First-principles data

* the gas-phase dissociative ionization e⁻ + Al(NMe2)2 → Al(NMe2)⁺ + NMe2 + 2 e⁻: PBE0-D3(BJ)//ωB97X-D3(BJ) (remark: not checked against measurements) thermochemical threshold at 0 K 9.67 eV
* 2H-molybdenum(IV) selenide, silicon-for-selenium substitution: HSE06 hybrid DFT (remark: a further charge may be stable; a charge may not be stable) lowest thermodynamically stable charge state -1 e
* aniline adsorbed on W(110), with half a layer of O in threefold hollows (2×1), associative (non-dissociative) adsorption at 0.88 nm⁻²: vdW-DF2 minimum N-W distance between adsorbate N and surface W 2.48 angstrom
* amorphous Si3N4 with 4.3 NH2 and 4.3 NH per nm², bis(ethylcyclopentadienyl)ruthenium adsorbed on a full inhibitor layer of trichloro(propyl)silane (bound by Si(nPr)Cl3 + H* → SiC3H7Cl2* + HCl; 2.6 per nm²), less one molecule per cell,, 1.16 nm² cell: transition-state theory on ωB97M-V//r²SCAN+rVV10 (remark: not checked against measurements; one patch of a glass that a learned potential made; the slab has a lower form; with estimated vibrations) molecular desorption activation energy from the local Arrhenius slope at 250 °C 0.77 eV, base-10 logarithm of the rate constant for desorption of the intact molecule in s⁻¹ at 150 °C 9.0, base-10 logarithm of the rate constant for desorption of the intact molecule in s⁻¹ at 250 °C 10.8, base-10 logarithm of the rate constant for desorption of the intact molecule in s⁻¹ at 350 °C 12.0
* one Cl atom replacing one O atom in a-InGaZnO4, Fermi level at the CB minimum, reservoirs ½Cl2 and ½O2: HSE06 (relaxed in HSE06) (remark: a learned potential made the glass; not checked against measurements) standard deviation of the formation energy over sites, charge state +1 0.60 eV
* bare Co(0001) surface, ordered monolayer of the phosphonic acid C8H19O3P (R-PO(OH)2 → RPO3* + H2, R = octyl): r²SCAN+rVV10 on rev-vdW-DF2 geometries (remark: not checked against measurements; a small difference, which magnifies errors) energy change per molecule added on taking the packing density from 3.17 to 3.81 per nm² (negative if energy is released) -0.4 eV, energy change per molecule added on taking the packing density from 3.81 to 4.76 per nm² (negative if energy is released) -6.3 eV
* methylated a-SiO2 representing SiOCH, with surface densities of 2.8 nm⁻² for Si-CH3 and 1.4 nm⁻² for OH, pentakis(dimethylamido)tantalum adsorbed, lateral cell area 1.45 nm², under 10 Pa of gas: transition-state theory on ωB97M-V//r²SCAN+rVV10 (remark: not checked against measurements; one patch of a glass that a learned potential made; the slab may have a lower form) log10(θ) at adsorption-desorption equilibrium for the intact molecule, 250 °C, reactions ignored -7.1
* HfO2 (P42/nmc), S on O's site: HSE06 hybrid DFT (remark: this charge state isn't settled) nearest-neighbor S-O distance (charge state +4) 1.58 angstrom, displacement of S from the lattice site in charge state +4 1.20 angstrom, nearest-neighbor S-O distance (charge state +2) 1.66 angstrom, displacement of S from the lattice site in charge state +2 0.13 angstrom, nearest-neighbor S-Hf distance (charge state 0) 2.40 angstrom, displacement of S from the lattice site in charge state 0 0.27 angstrom
* an N dangling bond (backed by two Si and one Ga) with added H near the interface of Si3N4 on the polar faces of GaN, 1.4 Å into the amorphous Si3N4 from interface 1, the Ga face, (0001), of GaN against Si3N4: r2SCAN meta-GGA (remark: one site in one model; this method missed its lab check) length of the N-H bond, charge 0 1.047 angstrom, harmonic N-H stretch wavenumber, charge state 0 2939 cm^-1, fundamental N-H stretch frequency (anharmonic), charge state 0 2607 cm^-1, harmonic ω(N-D) at charge state 0 2147 cm^-1, anharmonic N-D stretching frequency, charge state 0 1975 cm^-1
* N_O at the 180° domain wall on (010) in polar orthorhombic Hf0.5Zr0.5O2 (space group Pca2_1), sign change of the tetragonal order parameter at a locally Pbca wall, polar sheets in register, layer-by-layer cation order along c, charge -1 defect at (x, y, z) = (0.25, 0.75, 0.25) of the nonpolar parent cell, 3-fold O site, one every 53 Å² of wall, O crosses the metal plane during wall migration: PBEsol on r²SCAN+rVV10 geometries (remark: not checked against measurements) domain-wall motion barrier without the defect, for the same wall area 0.729 eV
* a-Al2O3 (7.2 OH/nm²), reaction Mo(MeCp)(CO)2(NO) → Mo(MeCp)(CO)(NO)* + CO (Mo(MeCp)(CO)2(NO) = dicarbonyl(methylcyclopentadienyl)(nitrosyl)molybdenum) at a full inhibitor layer of (dimethylamino)trimethylsilane (bound by SiMe3(NMe2) + H* → SiC3H9* + C2H7N; 2.7 per nm²), less one molecule per cell,, cell footprint 1.11 nm²: HSE06-D3(BJ)//r²SCAN+rVV10 (remark: not checked against measurements; one patch of a glass that a learned potential made; the slab has a lower form) ΔE, separated reactants → adsorbed products -0.63 eV, reaction energy to the fully separated products, referenced to the separated reactants -0.23 eV
* H-covered Si(001)-2×1, reaction H* + H* → H2(g) (recombinative desorption) at neighbouring atoms of two dimers in one row (Ge-H and Ge-H), cell cross-section 2.36 nm² parallel to the surface: r²SCAN+rVV10 transition-state interatomic distance of the H–H bond made in the reaction 0.79 angstrom, transition-state interatomic distance of the Ge–H bond broken in the reaction, smaller of two values 2.32 angstrom, R(Ge-H) in the transition-state geometry, longer of the two bonds broken 2.33 angstrom, lower bound on the imaginary vibrational wavenumber of the transition state 232 cm^-1
* Ru(0001), with a quarter layer of O in hcp hollows (2×2), C atom (in C4F5; bonded to F and 2 C, and to Ru of the surface; one of 2 alike) of reacted hexafluorobutadiene (split into F (on Ru) and C4F5 (on O and Ru)), coverage 0.99 per nm²: r²SCAN ΔSCF on r²SCAN+rVV10 geometries (remark: its lab check passed, but had no case like this; other products may be lower) Fermi-referenced C 1s XPS binding energy calibrated to a single measured peak 285.34 eV
* amorphous HfO2 film on amorphous SiO2, Hf atom (bonded to 5 O at 1.94 to 2.19 Å and 1 F at 2.33 Å; bonded to the added F; 1.4 Å into the amorphous HfO2 from the interface) at an O vacancy with added F (charge +1; 0.1 Å into the amorphous HfO2 from the interface) in a stack: PBEsol ΔSCF on HSE06 geometries (remark: atoms' shifts narrowly missed their lab check; one small model of the interface; the frozen core made Hf's shifts 21% too large in test molecules) change in the same atom's Hf 4f binding energy on introducing the defect 0.49 eV, Hf 4f core-level shift in the initial-state approximation, with respect to the same atom in the absence of the defect 0.49 eV, final-state component of the Hf 4f CLS vs. the same atom in the defect-free cell 0.00 eV
* aqueous-phase rupture of the Si–O linkage by H2O, facilitated by H3PO4, in aluminum silicate modeled as the cluster Si(OH)3-OAl(OH)2(H2O), associative attack at 1 molar etchant, with 3 more water molecules included explicitly: r²SCAN-D4/SMD//B3LYP-D4 (remark: this method missed its lab check; includes the metal's uptake of water; the metal may hold too few waters; forms with a further bridge, which can be much lower, were left out) Gibbs free energy change at 25 °C on going from the separated reactants to transition state 4 (breaking of the Si-O bond) 43.7 kJ/mol, ΔG of the product complex vs. separated reactants (25 °C) 4.3 kJ/mol
* unsupported (100) nanosheet comprising 6 cationic layers of orthorhombic Pca21-Hf0.5Zr0.5O2, polar c axis, alternating Hf/Zr planes, 2 × (O → NH) per 26 Å² surface cell on each side: r²SCAN on r²SCAN+rVV10 geometries (remark: not checked against measurements; sensitive to the arrangement of H) vacuum level step across the film (positive-polarization side minus negative-polarization side) -0.17 eV
* LaNi2B2C (I4/mmm), r2SCAN structure: HSE06 + Boltzmann transport with a constant mean free path (remark: not checked against measurements) orbital MR (B ⊥ I, Bλ = 100 T nm, three-axis average) 0.34 %, orbital MR (B ⊥ I, Bλ = 1000 T nm, three-axis average) 17 %, relative resistivity change from orbital motion in a longitudinal magnetic field, averaged over three axes at Bℓ = 100 T nm 0.25 %, relative resistivity change from orbital motion in a longitudinal magnetic field, averaged over three axes at Bℓ = 1000 T nm 11 %
* Ruddlesden–Popper (RP) compound Sr4Ti3O10, (001) film at +0.5% biaxial strain, space group Cmc21: GGA-PBEsol (remark: not checked against measurements; its symmetry isn't settled) lowest zone-center optical phonon frequency of the 34-atom cell without LO-TO splitting 6 cm^-1, maximum zone-center optical frequency ω_max for the 34-atom cell excluding LO-TO splitting 810 cm^-1
* ZB GaN containing 16.7% boron (cation basis), stress-free, Ga40B8N48 SQS supercell, one configuration: GGA-PBEsol (remark: not checked against measurements) E − E_wz 9.6 meV per formula unit
* a single Ru adatom on two layers of pseudomorphic Cu on Rh(111): transition-state theory on RPBE (remark: not checked against measurements; the search for paths was incomplete; the added element's arrangement is assumed; the prefactor is assumed, and may be tenfold off; only a scale, as the barrier is under 3 kT) k_hop per path along the easiest direction (T = 25 °C) 1.8e+12 s⁻¹, k_hop per path along the easiest direction (T = 100 °C) 2.9e+12 s⁻¹, k_hop per path along the easiest direction (T = 250 °C) 5.4e+12 s⁻¹, k_hop per path along the easiest direction (T = 400 °C) 8.1e+12 s⁻¹
* unsupported (111) nanosheet comprising 5 cationic layers of orthorhombic Pca21-ZrO2, c-axis polarization, 4 H2O added to each side of the slab, in-plane cell area 46 Å²: PBEsol on r²SCAN+rVV10 geometries (remark: not checked against measurements) E(parent bulk) − E(monoclinic P21/c bulk) 52.3 meV per cation
* 4H-SiC (P63mc), Al on C's site, 4H polytype, hexagonal (h) C site, charge -1, no free-carrier scattering, 1e20 defects/cm³, 300 K, relaxation-time approximation: r²SCAN + T-matrix and Boltzmann transport (remark: this method missed its lab check on dopants that give free carriers; the defect's scattering is probably a little low) upper cutoff frequency for 50% of the cumulative phonon thermal conductivity 2.6 THz, phonon MFP at 50% thermal conductivity accumulation 1600 nm
* gas-phase reaction TaCl4(NSi2H6) → TaCl4 + NSi2H6, NSi2H6: disilylamido: a collision-limit estimate on ωB97M-V//PBE0-D3(BJ) (remark: not checked against measurements) log₁₀ of the upper-bound high-pressure-limit rate coefficient in s⁻¹ at 200 °C -19.6, log₁₀ of the upper-bound high-pressure-limit rate coefficient in s⁻¹ at 300 °C -12.7, log₁₀ of the upper-bound high-pressure-limit rate coefficient in s⁻¹ at 400 °C -7.9
* L1₂-ordered AgPt3, after r2SCAN structural relaxation: r²SCAN + spin-orbit coupling + Boltzmann transport with a constant mean free path (remark: the same calculation in r2SCAN missed its lab check) 1/(e·abs(mean R_H)) at 295 K 17.1 ×10²² cm⁻³, ratio of Hall mobility to mean free path (in nm) at 295 K 0.482 cm²/(V s)